Calculated properties

Rb2NbCl5F (I4mm, No. 107) was studied in r2SCAN+rVV10, where its site-averaged Nb spin moment (incl. induced contributions) equals 1 Bohr magnetons.
the europium zinc silicide EuZnSi (P63/mmc, No. 194) was studied in r2SCAN+U, where its site-averaged Eu spin moment (incl. induced contributions) equals 7.03 Bohr magnetons.
C14H26CoO6 (P-1) was studied in r2SCAN+rVV10, where its site-averaged Co spin moment (incl. induced contributions) equals 3 Bohr magnetons.
Within r2SCAN+rVV10, the potassium gadolinium selenide KGdSe4 (P4/nbm, No. 125) is found to have a site-averaged Gd spin moment (incl. induced contributions) of 7 Bohr magnetons.
Within r2SCAN+U, the europium bismuth sulfide EuBi2S4 (Pnma, No. 62) is found to have a site-averaged Eu spin moment (incl. induced contributions) of 6.98 Bohr magnetons.
Within r2SCAN+U, the barium yttrium tungsten oxide Ba2YWO6 (R-3m, No. 166) is found to have a site-averaged W spin moment (incl. induced contributions) of 1 Bohr magnetons.
Within r²SCAN, Ca2MgIr2 (C2/c) is found to have a site-averaged Ir spin moment (incl. induced contributions) of 0.24 Bohr magnetons.
CsTlRuF6 (Imm2) was studied in r²SCAN, where its site-averaged Ru spin moment (incl. induced contributions) equals 2 Bohr magnetons.